{"formula": "alpha-Al2O3", "sg": "R-3c", "case": "Zr on Al's site, net spin 0 μB at charge +1 and 1 μB at charge 0", "xc": "r2SCAN", "remark": "such values missed their lab check", "reorganization energy in charge state +1, from the optimized geometry of charge state 0 [eV]": 1.14, "Huang–Rhys factor in charge state +1, starting from the geometry of charge state 0": 14, "energy of the effective phonon mode at charge +1, 1D configuration coordinate for the +1/0 transition [meV]": 71, "reorganization energy in charge state 0, from the optimized geometry of charge state +1 [eV]": 1.11, "Huang–Rhys factor in charge state 0, starting from the geometry of charge state +1": 14, "energy of the effective phonon mode at charge 0, 1D configuration coordinate for the +1/0 transition [meV]": 70}
{"formula": "Si", "case": "defect pair of a substitutional germanium dopant and copper at an interstitial site (Ge_Si–Cuᵢ), total spin moment of 0 μB in the +1 charge state and 1 μB in the 0 charge state", "xc": "HISS", "remark": "depends on the cell's size; such values missed their lab check", "reorganization energy in charge state +1, from the optimized geometry of charge state 0 [eV]": 0.01, "Huang–Rhys factor in charge state +1, starting from the geometry of charge state 0": 0.23, "energy of the effective phonon mode at charge +1, 1D configuration coordinate for the +1/0 transition [meV]": 37, "reorganization energy in charge state 0, from the optimized geometry of charge state +1 [eV]": 0.01, "Huang–Rhys factor in charge state 0, starting from the geometry of charge state +1": 0.23, "energy of the effective phonon mode at charge 0, 1D configuration coordinate for the +1/0 transition [meV]": 36}
{"formula": "4H-SiC", "case": "defect pair of a gallium substitutional on silicon and hydrogen at an interstitial site (Ga_Si–Hᵢ), at a cubic (k) Si lattice site, total spin moment 1 μB in the -1 charge state and 0 μB in the -2 charge state", "xc": "DD-r2SCAN", "remark": "one charge is never the lowest (negative U); the pair isn't bound at some charges; such values missed their lab check", "reorganization energy in charge state -1, from the optimized geometry of charge state -2 [eV]": 0.68, "Huang–Rhys factor in charge state -1, starting from the geometry of charge state -2": 10, "energy of the effective phonon mode at charge -1, 1D configuration coordinate for the -1/-2 transition [meV]": 63, "reorganization energy in charge state -2, from the optimized geometry of charge state -1 [eV]": 0.82, "Huang–Rhys factor in charge state -2, starting from the geometry of charge state -1": 11, "energy of the effective phonon mode at charge -2, 1D configuration coordinate for the -1/-2 transition [meV]": 73}
{"formula": "InGaZnO₄", "sg": "P2/m", "case": "defect pair of a tin substitutional on gallium and a vacancy on the indium sublattice (SnGa–VIn), with an ordered cation distribution, In sublattice site surrounded by 6 O at 2.19 Å on average, net spin moment 2 μB when the charge is 0 and 1 μB when it is -1", "xc": "r2SCAN", "remark": "one charge is never the lowest (negative U); the same atoms are lower as another defect; from an extrapolated curve; such values missed their lab check", "reorganization energy in charge state 0, from the optimized geometry of charge state -1 [eV]": 0.35, "Huang–Rhys factor in charge state 0, starting from the geometry of charge state -1": 7.8}
{"formula": "GaAs", "case": "defect pair of a silicon substitutional on arsenic and a vacancy on the gallium sublattice (SiAs–VGa), total spin moment of 0 μB in the 0 charge state and 1 μB in the -1 charge state", "xc": "r2SCAN", "remark": "it has rearranged away from the named sites; the same atoms are lower as another defect; one charge is never the lowest (negative U); such values missed their lab check", "reorganization energy in charge state -1, from the optimized geometry of charge state 0 [eV]": 0.72}
{"formula": "beta-Si₃N₄", "sg": "P6₃/m", "case": "defect pair of a vacancy on the silicon sublattice and hydrogen at an interstitial site (V_Si–Hᵢ), spin state with total moment 0 μB for defect charge +1 and 1 μB for defect charge 0, metastable form of the defect at charge 0", "xc": "DD-r2SCAN", "remark": "the same atoms are lower as another defect; such values missed their lab check", "reorganization energy in charge state +1, from the optimized geometry of charge state 0 [eV]": 1.52, "Huang–Rhys factor in charge state +1, starting from the geometry of charge state 0": 23, "energy of the effective phonon mode at charge +1, 1D configuration coordinate for the +1/0 transition [meV]": 62, "reorganization energy in charge state 0, from the optimized geometry of charge state +1 [eV]": 1.38, "Huang–Rhys factor in charge state 0, starting from the geometry of charge state +1": 19, "energy of the effective phonon mode at charge 0, 1D configuration coordinate for the +1/0 transition [meV]": 67}
{"formula": "alpha-quartz SiO₂", "case": "defect pair of an arsenic substitutional on silicon and a carbon substitutional on oxygen (AsSi–CO), total spin moment of 1 μB in the +2 charge state and 0 μB in the +1 charge state", "xc": "DD-r2SCAN", "remark": "it has rearranged away from the named sites; the same atoms are lower as another defect; such values missed their lab check", "reorganization energy in charge state +2, from the optimized geometry of charge state +1 [eV]": 1.34, "Huang–Rhys factor in charge state +2, starting from the geometry of charge state +1": 37, "energy of the effective phonon mode at charge +2, 1D configuration coordinate for the +2/+1 transition [meV]": 30, "reorganization energy in charge state +1, from the optimized geometry of charge state +2 [eV]": 1.66, "Huang–Rhys factor in charge state +1, starting from the geometry of charge state +2": 38, "energy of the effective phonon mode at charge +1, 1D configuration coordinate for the +2/+1 transition [meV]": 38}
{"formula": "cubic In₂O₃", "case": "defect pair of a zinc substitutional on indium and a vacancy on the indium sublattice (ZnIn–VIn), In sites with 6 O ligands, mean bond length 2.18 Å, and 6 O ligands, mean bond length 2.19 Å, net spin moment 2 μB when the charge is 0 and 1 μB when it is -1", "xc": "r2SCAN", "remark": "such values missed their lab check", "reorganization energy in charge state 0, from the optimized geometry of charge state -1 [eV]": 0.72}
{"formula": "monoclinic HfO₂", "case": "defect pair of a lutetium substitutional on hafnium and a lutetium substitutional on hafnium (LuHf–LuHf), total spin moment of 1 μB in the +1 charge state and 0 μB in the 0 charge state", "xc": "HSE06", "remark": "from an extrapolated curve; such values missed their lab check", "reorganization energy in charge state +1, from the optimized geometry of charge state 0 [eV]": 0.95, "Huang–Rhys factor in charge state +1, starting from the geometry of charge state 0": 31}
{"formula": "GaN", "case": "defect pair of a lithium substitutional on gallium and a zinc substitutional on gallium (LiGa–ZnGa), spin state with total moment 1 μB for defect charge 0 and 2 μB for defect charge -1, metastable form of the defect at charge -1", "xc": "HSE06", "remark": "such values missed their lab check", "reorganization energy in charge state 0, from the optimized geometry of charge state -1 [eV]": 0.99, "Huang–Rhys factor in charge state 0, starting from the geometry of charge state -1": 35, "energy of the effective phonon mode at charge 0, 1D configuration coordinate for the 0/-1 transition [meV]": 26, "energy of the effective phonon mode at charge -1, 1D configuration coordinate for the 0/-1 transition [meV]": 28, "full width at half maximum of the emission band at 0 K for hole capture at charge -1 [eV]": 0.43}
{"formula": "rutile TiO2", "sg": "P42/mnm", "case": "Hg on Ti's site, net spin 0 μB at charge +2 and 1 μB at charge +1", "xc": "DD-r2SCAN", "remark": "one charge is never the lowest (negative U); depends on the cell's size; such values missed their lab check", "reorganization energy in charge state +2, from the optimized geometry of charge state +1 [eV]": 0.89, "Huang–Rhys factor in charge state +2, starting from the geometry of charge state +1": 17, "energy of the effective phonon mode at charge +2, 1D configuration coordinate for the +2/+1 transition [meV]": 44, "reorganization energy in charge state +1, from the optimized geometry of charge state +2 [eV]": 1.03, "Huang–Rhys factor in charge state +1, starting from the geometry of charge state +2": 20, "energy of the effective phonon mode at charge +1, 1D configuration coordinate for the +2/+1 transition [meV]": 45}
{"formula": "AlN", "case": "hafnium substitutional on aluminum (HfAl), total spin moment of 0 μB in the +1 charge state and 1 μB in the 0 charge state", "xc": "HSE06", "remark": "such values missed their lab check", "reorganization energy in charge state +1, from the optimized geometry of charge state 0 [eV]": 1.05, "Huang–Rhys factor in charge state +1, starting from the geometry of charge state 0": 23, "energy of the effective phonon mode at charge +1, 1D configuration coordinate for the +1/0 transition [meV]": 40, "reorganization energy in charge state 0, from the optimized geometry of charge state +1 [eV]": 0.74, "Huang–Rhys factor in charge state 0, starting from the geometry of charge state +1": 16, "energy of the effective phonon mode at charge 0, 1D configuration coordinate for the +1/0 transition [meV]": 37}
{"formula": "monoclinic Ga₂O₃", "case": "defect pair of a carbon substitutional on oxygen and a vacancy on the oxygen sublattice (CO–VO), O sites with 3 Ga ligands, mean bond length 1.91 Å, and 4 Ga ligands, mean bond length 2.01 Å, net spin moment 0 μB when the charge is 0 and 1 μB when it is -1", "xc": "HSE06", "remark": "one charge is never the lowest (negative U); such values missed their lab check", "reorganization energy in charge state 0, from the optimized geometry of charge state -1 [eV]": 1.72}
{"formula": "zinc-blende SiGe", "sg": "F-43m", "case": "P on Ge's site next to a vacancy of Ge, an ordered alloy, net spin 0 μB at charge +1 and 1 μB at charge 0, in a metastable form at charge 0", "xc": "r2SCAN", "remark": "the same atoms are lower as another defect; such values missed their lab check", "reorganization energy in charge state +1, from the optimized geometry of charge state 0 [eV]": 0.09, "Huang–Rhys factor in charge state +1, starting from the geometry of charge state 0": 10, "energy of the effective phonon mode at charge +1, 1D configuration coordinate for the +1/0 transition [meV]": 9, "reorganization energy in charge state 0, from the optimized geometry of charge state +1 [eV]": 0.10, "Huang–Rhys factor in charge state 0, starting from the geometry of charge state +1": 13, "energy of the effective phonon mode at charge 0, 1D configuration coordinate for the +1/0 transition [meV]": 8}
{"formula": "ZnO", "case": "defect pair of a magnesium substitutional on zinc and a vacancy on the oxygen sublattice (MgZn–VO), total spin moment of 0 μB in the +2 charge state and 1 μB in the +1 charge state", "xc": "DD-r2SCAN", "remark": "one charge is never the lowest (negative U); the pair isn't bound at some charges; from an extrapolated curve; such values missed their lab check", "reorganization energy in charge state +1, from the optimized geometry of charge state +2 [eV]": 1.07, "Huang–Rhys factor in charge state +1, starting from the geometry of charge state +2": 56}
{"formula": "antiferrodistortive SrTiO₃", "case": "platinum substitutional on titanium (PtTi), total spin moment of 0 μB in the 0 charge state and 1 μB in the -1 charge state", "xc": "r2SCAN", "remark": "one charge would lose its carrier to a band; depends on the cell's size; may include a distortion of the host itself; such values missed their lab check", "reorganization energy in charge state 0, from the optimized geometry of charge state -1 [eV]": 1.21, "Huang–Rhys factor in charge state 0, starting from the geometry of charge state -1": 58, "energy of the effective phonon mode at charge 0, 1D configuration coordinate for the 0/-1 transition [meV]": 16, "energy of the effective phonon mode at charge -1, 1D configuration coordinate for the 0/-1 transition [meV]": 16, "full width at half maximum of the emission band at 0 K for hole capture at charge -1 [eV]": 0.48}